Simulation summary

1. amorphous InGaZnO4, In atom (bonded to 5 O; to 6 O without the defect; 2.45 Å from the defect) at an O vacancy holding one H (charge +1; as H on metal; the missing O was bonded to 1 In, 1 Ga and 1 Zn; nearest metals Zn at 2.0 Å, Ga at 2.0 Å, In at 2.5 Å, Ga at 2.7 Å and Ga at 3.1 Å): LAK on r2SCAN geometries (remark: such values missed their lab check, which had only other elements; a learned potential made the glass) C_Q(¹¹⁵In) 247 MHz